Formula	Case	Theory	Remark	Base-10 logarithm of the uptake rate on W(110) relative to SiO$_2$ at 150 °C	Base-10 logarithm of the uptake rate on W(110) relative to SiO$_2$ at 250 °C
pristine W(110) compared to a-SiO$_2$ with a surface OH density of 4.1 per nm²	initial uptake of HfCl4 after the inhibitor trichloro(propyl)silane (100 Pa; a full layer wherever it stays), p$_{precursor}$ = 10 Pa	transition-state theory on optB88-vdW//r²SCAN+rVV10 (no better than guessing on published processes)	r2SCAN+rVV10 missed its lab check on sticking probabilities; first steps on ideal surfaces, not a film's selectivity; one patch of a glass that a learned potential made; the slab has a lower form; this approach missed its lab check on selectivity; uptake on W(110) is rough	0.0	-0.3